r²SCAN+rVV10 gives orthorhombic Mn4Pt2CuAg [C222] (remark: not the ground state) a net magnetic moment of 2.13 μB per atom.